First-principles data

Within DFT (r2SCAN), a free-standing 1.17 nm thick (001) film of moly disilicide (MoSi2) (I4/mmm) (9 atomic layers, Si termination top and bottom, bulk-truncated d12(Si–Mo) = 1.29 Å, ordered Cl adatoms (9.7 nm⁻²) on the top face only) is found to have a relaxed d_1,2 (top layer = 1) of 1.306 Å, a relaxed d_2,3 (top layer = 1) of 1.264 Å and a relaxed d_3,4 (top layer = 1) of 1.316 Å.
Bis(ethylcyclopentadienyl)ruthenium adsorbed on a full inhibitor layer of dichlorodimethylsilane (bound by SiMe2Cl2 + H* → SiC2H6Cl* + HCl; 2.8 per nm²), less one molecule per cell, on amorphous SiO2 with 4.1 OH per nm² (1.45 nm² cell, gas at 10 Pa) was studied in transition-state theory on rev-vdW-DF2//r²SCAN+rVV10 (remark: not checked against measurements; one patch of a glass that a learned potential made; the slab has a lower form; with estimated vibrations), where its log10 of the equilibrium site occupancy (fraction of sites) by the intact molecule at 250 °C, neglecting reactions equals -8.0.
gaseous ZnClBr⁺ (doublet, cation of: bromochlorozinc) was studied in ωB97X-D3(BJ), where its Hirshfeld charge on Zn equals 0.69 e, its Hirshfeld charge on Cl equals -0.14 e, its Hirshfeld charge on Br equals 0.45 e, its Hirshfeld spin population ρ_spin(Zn) equals 0.03, its Hirshfeld spin population ρ_spin(Cl) equals 0.01 and its Hirshfeld spin population ρ_spin(Br) equals 0.96.
Within rev-vdW-DF2, C on S's site beside C on S's site in the same plane in free-standing monolayer 2H-MoS2 (remark: not checked against measurements) is found to have a pairing energy (neutral pair from neutral constituents, positive = bound) of 0.04 eV.
Within r²SCAN+rVV10, one Hf atom on free-standing monolayer h-BN with a four-atom hole (one B and its three neighbours) (where it lands, in a periodic sheet of 68 atoms) is found to have an E_HOMO − E_vac (atom side) of -3.81 eV and an E_LUMO vs. vacuum level on the side with the atom of -2.71 eV.
Within r²SCAN+rVV10, an F atom (bonded to Ti of the surface; one of 3 alike) of reacted SF6 (split into F3S (on Si) and 3 × F (on Ti)) on clean C54-TiSi2(001) slab (θ = 0.64 nm⁻²) (remark: the thin slab distorts; the surface is metastable, as it has a lower form; other products may be lower) is found to have a F(adsorbate)-Ti(surface) bond distance of 1.81 Å and a height along the surface normal, measured from the adsorbate-free slab's topmost heavy atom of 1.9 Å.
Within HSE06 (partly with r²SCAN force constants) + T-matrix and Boltzmann transport, vanadium on a lattice site in germanium (Ge) (charge state -1, 2 unpaired electrons, free-carrier scattering neglected, defect concentration 1 × 10²⁰ cm⁻³) (remark: the same calculation in r2SCAN missed its lab check on dopants that give free carriers; leaves out scattering by the defect's spin or reorientation; from a small supercell, whose images affect the defect strongly) is found to have an avg. phonon-defect scattering rate (ΔIFC only, f = 0.5 THz) of 0.077 ns⁻¹, an avg. phonon-defect scattering rate (ΔIFC only, f = 1 THz) of 1.5 ns⁻¹, an avg. phonon-defect scattering rate (ΔIFC only, f = 1.5 THz) of 14 ns⁻¹, an avg. phonon-defect scattering rate (ΔIFC only, f = 2 THz) of 130 ns⁻¹, an avg. phonon-defect scattering rate (ΔIFC only, f = 3 THz) of 62 ns⁻¹ and an avg. phonon-defect scattering rate (ΔIFC only, f = 4 THz) of 14 ns⁻¹.
Al-substituted ZnO (P63mc, Zn-site dopant fraction 2.08%, dopant density 8.8×10²⁰ cm⁻³) (periodic neutral impurities, r2SCAN lattice of the undoped host, spin-orbit coupling neglected) was studied in TASK on r²SCAN geometries (remark: the same calculation in HSE06 missed its lab check), where its Burstein–Moss shift of the undoped host at the same electron concentration in the rigid-band approximation equals 1.097 eV, its optical mass for the same number of electrons added to the frozen bands of the undoped host equals 0.432 m_e and its ħω_p (unscreened, undoped host in the RBA, equal electron density) equals 1.68 eV.
Within ωB97M-V//ωB97X-D3(BJ), gaseous Nb(O)H (name: hydridooxoniobium) is found to have a Nb 4d contribution to the hole orbital after ionisation without geometry relaxation of 52 %, a Nb 5s contribution to the hole orbital after ionisation without geometry relaxation of 38 %, a residual weight of the vertically ionized orbital after projecting out the occupied free-atom shells of 6 % and a r.m.s. radius of the orbital that loses an electron on vertical ionisation of 1.6 Å.
acetone adsorbed on TiN(111), with a full layer of NH in the places of the next N (undissociated, 1.08 molecules/nm²) was studied in r²SCAN+rVV10 (remark: not checked against measurements; an idealized termination), where its E_ads (negative for stable adsorption) equals -0.43 eV.
The reaction Ti(CH3COO)2* + CH3COOH(g) → Ti(CH3COO)3* + H* (on O) at a top Ti atom (originally bonded to 5 O) on bare (110) surface of rutile TiO2 (1.15 nm² surface cell) was studied in rev-vdW-DF2//r²SCAN+rVV10 (remark: not checked against measurements; a state may be metastable; sensitive to the slab's thickness), where its energy change on ligand uptake equals -0.60 eV.
Within DFT (PBEsol), the polar Pca2₁ phase of Hf0.5Zr0.5O2 with 3.12 cat.% Ca and compensating vacancies on 1.56% of O sites ((001) layer strained biaxially by -2%, random alloy modelled by a single Zr16Hf15CaO63 SQS, no domain walls, long axis as 1 and polarization direction as 3, fluorite taken as the nonpolar reference) (remark: not checked against measurements) is found to have an e31 of -0.47 C m⁻², an e32 of -1.64 C m⁻², an e15 of 0.01 C m⁻² and an e24 of 0.82 C m⁻².